Computed values

Compound, Symmetry, System, Method, Remark, Result
InP, F-43m, "Fe substituting for In at an intrinsic stacking fault (ISF) on (111), q = 0", PBEsol on rescaled r2SCAN geometries (VASP), not checked against measurements, "ΔE_seg (site adjacent to the fault plane, nearest position, negative = segregation favored) 0.002 eV; ΔE_seg (most favorable site near the fault, negative = segregation favored) -0.006 eV"
Ru, P63/mmc, Cu on Ru's site at the I2 stacking fault on (0001), DFT (r2SCAN), not checked against measurements; the reference site may not be converged, "ΔE_seg (site adjacent to the fault plane, nearest position, negative = segregation favored) -0.362 eV"